Calculated properties

Within AM05, hexagonal V-Zr compound V₉Zr [P6̄m2, hexagonal] is found to have a DOS near E_F (about ±0.2 eV) of 1.814 states/eV per atom. Within HSE06@PBE, hexagonal cadmium sulfide (CdS) [P6₃mc, hexagonal] is found to have a computed min. direct gap of 1.983 eV. Experimentally, CdS (sphalerite, F-43m) has a band gap of 2.42 eV (298 K). Within PBEsol, calcite (CCaO₃) (P = 2 GPa) is found to have a (V − V_0)/V_0 of -2.429 %. monoclinic Ti-Ta-Al compound TiTaAl₂ [C2/m, monoclinic] (uniaxially strained by +0.75% along [010]) was studied in LDA, where its V/N equals 15.6 Å^3/atom. hexagonal lithium silver niobium oxide (Li₂AgNbO₄) [P6̄m2, hexagonal] (P = 8 GPa) was studied in PBEsol, where its (V − V_0)/V_0 equals -9.578 %. Within PBE, cubic lead strontium titanium oxide (PbSrTi₂O₆) [Fm3̄m, cubic] is found to have a computed band-gap energy of 1.92 eV. When Pb0.5Sr0.5TiO3 (alloy) is measured, the optical gap is 3.55 eV (film). Within Stillinger-Weber (force field), CdZn2S3 [Imm2] is found to have a V/N of 21.3 Å^3/atom. orthorhombic strontium tin titanium oxide (Sr₂SnTiO₆) [Pmm2, orthorhombic] was studied in PBE, where its computed band-gap energy equals 2.31 eV. monoclinic ordered WSe₁.₂₅S₀.₇₅ [Cm, monoclinic] (-3.6% (100) biaxial strain, out-of-plane dimension fixed) was studied in PBE+D3(BJ), where its E_strained − E_unstrained equals 43.39 meV/atom and its average of the two in-plane principal stresses (tension taken as positive) equals -11.00 GPa. cubic Pd-Cd compound PdCd₃ [Pm3̄m, cubic] was studied in PBE, where its V/N equals 19.1 Å^3/atom. monoclinic Ge₂Sb₂Te₅ [Cm, monoclinic] was studied in PBE, where its enthalpy of formation equals -0.07 eV per atom. In experiments on Ge2Sb2Te5 (layered tetradymite-like, P-3m1), the formation enthalpy is -96.16 kJ/mol (298 K, silver-saturated, extrapolated from 455-505 K, EMF of galvanic cells). Within LDA, MgCdZn2O4 [Pm] (-0.8% biaxial strain in the (001) plane) is found to have a computed band-gap energy of 0.56 eV. monoclinic Pt-Li-Pd compound Pt₃LiPd [P2₁/m, monoclinic] was studied in LDA (remark: doubtful: it includes the strain energy of another functional's geometry), where its enthalpy of formation equals -0.28 eV per atom. Hf2ZrC3 [I4/mmm] was studied in r2SCAN, where its DOS near E_F (about ±0.2 eV) equals 0.116 states/eV per atom. FePO3 [R3m] (-1% biaxial strain in the (0001) plane) was studied in PBEsol, where its V/N equals 12.4 Å^3/atom. monoclinic tin platinum sulfide (SnPtS₄) [P2/m, monoclinic] ((001)-plane biaxial strain: +1%) was studied in GW (G₀W₀@PBE), where its computed min. direct gap equals 1.884 eV. Cs2PtCl6 [Fm-3m] (-1.5% uniaxial strain along [001]) was studied in PBE, where its static k value equals 6.0. tetragonal ordered Ge₀.₂₅Si₀.₇₅O₂ [P4̄, tetragonal] (+1.5% (001) biaxial strain, out-of-plane dimension fixed) was studied in GLLB-SC, where its computed min. direct gap equals 8.938 eV. A nanosheet of ordered W₀.₅Mo₀.₅S₂ (+2.25% in-plane biaxial strain) was studied in PET-OMat-S (machine-learned potential) (remark: without LO-TO splitting), where its highest-frequency Γ mode without LO–TO splitting equals 436 cm^-1. SiO2 [Fd-3m] (+2.4% uniaxial strain along [001]) was studied in HSE06@PBE, where its computed band-gap energy equals 7.17 eV. Experiment gives unstrained SiO2 (amorphous, fused silica) a band gap of 9.0 eV (298 K). orthorhombic Hf₂O₈SiZr [C222, orthorhombic] (cell parameters taken from Hf₂ZrTiO₈) was studied in LAK (remark: doubtful), where its hole effective mass m_h* harmonically averaged over directions equals 3.757 mₑ. Within CHGNet 0.3.0 (machine-learned potential), BiSbSTe2 [Pm] (remark: doubtful: it relaxed to a cell whose proportions differ from the given one's by over 8%) is found to have a V/N of 36.1 Å^3/atom. Within MACE-MPA-0 (machine-learned potential), rhombohedral magnesium zinc sulfide (MgZn₅S₆) [R3, rhombohedral] is found to have an enthalpy of formation of -0.91 eV per atom. Pd was studied in PBE, where its bulk modulus equals 166 GPa. Measurements on it find a bulk modulus of 189 GPa (fcc, 293 K, adiabatic).